DFT results

Task: estimate the PBEsol result for AuAg4In (space group Cmmm).
Answer: calculated VBM–CBM gap 0.00 eV